Calculated properties

formula & system & method & remark & maximum energy along the proposed reaction path, relative to the gas-phase reactant [eV] \\
\hline
Al(CH$_3$)$_3$(ads) → Al(CH$_3$)$_2$(ads) + CH$_3$(ads) on F-covered Ru(0001), initial F coverage 11.8 atoms nm⁻² & lateral cell area: 1.02 nm² & r2SCAN+rVV10//rev-vdW-DF2 & the same calculation in rev-vdW-DF2 missed its lab check on clean surfaces' barriers; any barrier to entering the layer is left out; no saddle, as the path falls straight to the products & -1.99 \\